Calculations on Ta at a Σ = 11 (113)[1-10] symmetric tilt GB in body-centred cubic Mo (1 solute atom per 0.99 nm²) with GGA-PBEsol (remark: the same calculation in r2SCAN missed its lab check) yield an E_seg,min (from a bulk Mo substitutional site, negative if bound) of -0.42 eV.